Compound & Case & Method & Remark & log10 surface reaction rate constant (s⁻¹, from the adsorbed state, 300 °C) & log10 surface reaction rate constant (s⁻¹, from the adsorbed state, 400 °C) \\
\hline
(101) face of α-cristobalite (SiO$_{2}$) bearing 4.9 single silanols (≡Si–OH) per square nanometre & reaction O-SiH3* + Me2NNH2 → O-SiH2(NHNMe2)* + H2 (co-reactant's ligand exchange; following O-H* + SiH3(NiPr2) → O-SiH3* + HNiPr2; the grafted Si is bonded to one O of the surface), calculated in a cell of 1.63 square nanometers & transition-state theory on rev-vdW-DF2//r2SCAN+rVV10 & r2SCAN+rVV10 missed its lab check on barriers & -0.2 & 1.5 \\